{"compound": "V_O defect in amorphous InGaZnO4 generated with a cooling rate of 3 K/ps", "system": "simulation cell of 168 atoms, sample ID 4, Fermi level at the conduction band bottom, energies vs. ½O2", "method": "DFT-r2SCAN", "remark": "a learned potential made the glass; not checked against measurements", "formation energy at the most stable site (charge +2) [eV]": 1.56, "formation energy at the most stable site (charge 0) [eV]": 2.92}